{"compound": "MgCd₂Se₃", "space_group": "P3m1, trigonal", "method": "PET-OMAD-S (machine-learned potential)", "ΔE_f [eV/atom]": -0.78}
{"compound": "Ti₂Pd₃", "space_group": "C2/m, monoclinic", "method": "AM05", "remark": "doubtful: it includes the strain energy of another functional's geometry", "ΔE_f [eV/atom]": -0.58}